Q: What does HSE06-D3(BJ)//r2SCAN+rVV10 with a ωB97M-V cluster correction give for the etch step (*O)3Si(NH2) + H2O(g) → (*O)2Si(NH2)(OH) + *OH (H2O breaking the Si-O back bond) on α-cristobalite SiO2(101) with 4.9 NH2 per nm² (1.63 nm² cell) (remark: r2SCAN+rVV10 missed its lab check on barriers; the surface is metastable, as it has a lower form)?
A: The activation barrier relative to the adsorbed reactants is 1.79 eV, the ΔE‡ measured from the separated reactants is 1.31 eV and the reverse barrier height is 1.33 eV.

Q: What does PBEsol ΔSCF on HSE06 geometries give for a Si atom (bonded to 4 Si at 2.36 to 2.60 Å; 2.2 Å from the defect's centre; 7.9 Å into the Si from the other interface) at a Si vacancy (charge -2; 9.3 Å into the Si from the interface) in a stack of Si3N4/Si(001) (remark: atoms' shifts narrowly missed their lab check; one small model of the interface; the frozen core made Si's shifts 12% too large in test molecules)?
A: The ΔBE(Si 2p) vs. the interior mean of defect-free Si is -0.77 eV, the initial-state (IS) core-level shift ΔEIS of Si 2p, with the mean binding energy inside the defect-free silicon taken as zero is -0.60 eV and the ΔBE(Si 2p), final-state term, w.r.t. mean line inside defect-free Si is -0.17 eV.

Task: estimate the GGA-PBEsol result for the band of the Hf-O stretch of OH bonded to Hf (one mode per cell) at the reacting site before the step O-H* + Si(nPr)Cl3 → O-Si(nPr)Cl2* + HCl on hydroxylated m-HfO2(-111) with 2.3 terminal and 2.3 bridging OH groups per nm² (lateral cell size 1.3 nm²) (remark: not checked against measurements; less sure, as it couples to atoms that were held).
Answer: surface-normal component of the infrared intensity per cell 22 km/mol

Task: estimate the r2SCAN-D4//ωB97X-D3(BJ) result for the gas-phase reaction Al(CH3)ClI + HI → AlClI2 + CH4.
Answer: enthalpy change of the reaction at 298 K -131.6 kJ/mol

Task: estimate the ωB97M-V//ωB97X-D3(BJ) result for the gas-phase dissociation PMe2(OiPr)⁺ → PMe(OiPr)⁺ + CH3 (remark: not checked against measurements).
Answer: reaction energy for dissociation at 0 K 2.28 eV

Task: estimate the G0W0@ωB97X-D3(BJ)//ωB97X-D3(BJ) result for gaseous SiMe2(SiH3) (name: dimethyl(silyl)silicon) (remark: not checked against measurements).
Answer: BE of occupied level 7 (levels counted from the highest, degeneracies grouped) 14.5 eV, BE of occupied level 8 (levels counted from the highest, degeneracies grouped) 15.0 eV, BE of occupied level 9 (levels counted from the highest, degeneracies grouped) 15.5 eV, BE of occupied level 10 (levels counted from the highest, degeneracies grouped) 17.9 eV, BE of occupied level 11 (levels counted from the highest, degeneracies grouped) 22.3 eV and BE of occupied level 12 (levels counted from the highest, degeneracies grouped) 22.9 eV

Q: What does r²SCAN give for O at an interstitial site in amorphous In-Ga-Zn oxide (In:Ga:Zn = 2:1:2 at. ratio) (site where it relaxes to a peroxide ion in the 0 charge state, with one O coordinated to Zn at 1.94 and 1.95 Å and the other to Ga at 1.90 Å and Zn at 2.10 Å) (remark: a learned potential made the glass; not checked against measurements, and a related check on crystals missed; the RPA puts such levels lower in energy; one site in one model; includes a lasting rearrangement of the glass)?
A: The (0/2−) thermodynamic transition level below the conduction band edge is 0.53 eV.

Task: estimate the DD-RSH-CAM result for Pt_As in As2Se3 [C2/m, no. 12] (4i site, CN = 6 (Se), mean d = 2.68 Å) (remark: this charge state isn't settled).
Answer: shortest Pt–Se separation, defect charge +1 2.47 Å, platinum displacement from the lattice site in the +1 charge state 0.18 Å, shortest Pt–Se separation, defect charge -3 2.39 Å and platinum displacement from the lattice site in the -3 charge state 1.40 Å

Task: estimate the PBE0-D3(BJ)/SMD//B3LYP-D4 result for the aqueous oxidation of the Si-Si bond of SiH(OH)-SiH2 in the ring SiH(OH)(SiH2)5 (a cluster model of amorphous silicon) by HO2⁻ (3 additional explicit water molecules, 1 M etchant, stepwise oxidation) (remark: this method missed its lab check; the change with temperature is unreliable).
Answer: log10 of the Eyring rate constant per bond (s⁻¹) at 80 °C and 1 M etchant 6.7

Task: estimate the RPBE on r2SCAN geometries result for Va_Ni^0 in NiSi2 [Fm-3m, no. 225] (remark: not checked against measurements).
Answer: defect formation energy with the Ni chemical potential set to bulk Ni 2.22 eV

Task: estimate the ωB97M-V/SMD//B3LYP-D4 result for the aqueous cleavage of the Si-O bond of Si(OH)-O at a corner of the cube Si8O12, whose other corners bear H (a cluster model of SiO2) by water (helped by H3PO4) (3 further explicit waters, etchant at 1 mol/L, a second alternative to the lowest path found, associative path) (remark: this method missed its lab check).
Answer: effective activation Gibbs energy at 25 °C (maximum rise above the lowest preceding minimum, reactants included) 105.0 kJ/mol

Q: What does HSE06 give for As_O in baddeleyite (O2Zr) (O site with CN = 3, charge q = +5, As off-site after optimization, akin to a close interstitial–vacancy pair)?
A: The As–Zr distance for the 2nd nearest Zr atom among the neighbors of As and of its initial site is 3.00 Å, the As–Zr bond-stretching force constant k (2nd closest Zr among the neighbours of As and of its original site) is 6.1 eV/Å², the d(As–Zr) for the 3rd closest Zr neighboring As or its starting site is 3.19 Å, the stretching constant k(As–Zr) for the 3rd nearest Zr among atoms neighboring As or its starting site is 3.4 eV/Å², the 6th shortest As···O contact distance among O atoms adjacent to As or to its initial position is 3.20 Å and the k_stretch(As–O) for the 6th closest O to As among those adjacent to it or to its initial site is -0.9 eV/Å².

Q: What does optB88-vdW//rev-vdW-DF2 give for NH2NH adsorbed on Ir(211) precovered with 1.6 (MeCp) per nm² (1.82 nm² cell) (remark: the same calculation in rev-vdW-DF2 missed its lab check on clean surfaces)?
A: The formation energy w.r.t. NH3(g) + H2(g) is 0.35 eV.

Q: What does PBEsol ΔSCF on r2SCAN+rVV10 geometries give for a Hf atom (in a molecule with no bond to the surface; bonded to O and 11 C) of intact adsorbed Hf(MeCp)2Me(OMe) on β-Si3N4(0001) with 6.0 NH2 and 6.0 NH per nm² (coverage 0.67 per nm²) (remark: its lab check passed, but had no case like this; its calibration, in a metal, may not carry over; less sure for a transition metal in a compound)?
A: The Hf 4f7/2 core ionization energy (relative to the vacuum level of the surface with no adsorbate, calibrated using one experimental peak) is 19.63 eV.

Q: What does DD-r2SCAN give for N_i in bixbyite In2O3 [Ia-3, no. 206] (spin magnetic moments of 1 and 0 μB in charge states +4 and +3, respectively, metastable in charge state +3) (remark: the same atoms are lower as another defect; the carrier changes its orbital on the way; the host also self-traps holes; such barriers missed their lab check, and real ones can be far lower)?
A: The activation barrier for capture of a hole at charge +3, Marcus model is 0.12 eV.

Task: estimate the HSE06 on r2SCAN geometries result for the recoil ejection of O from the surface of pristine MgO(100) (kick 50° from the outward normal at a random open azimuth to the outermost O, which has 5 O-Mg bonds to the surface, 1.41 nm² cell at 0 K) (remark: not checked against measurements).
Answer: energy required to fully detach neutral O without re-optimisation of any atomic positions 9.02 eV